Simulation summary

Ca2LaS3 [P-3m1] / MS-B86bl / volume: 24 Å³ per atom
Cu2AgAl3 [P4/mmm] / r²SCAN+rVV10 / volume: 14 Å³ per atom
YPbGe [Pm] / rev-vdW-DF2 / volume: 26 Å³ per atom
TaPd6Al [P4/mmm] / hybrid DFT (HSE06) / volume: 15 Å³ per atom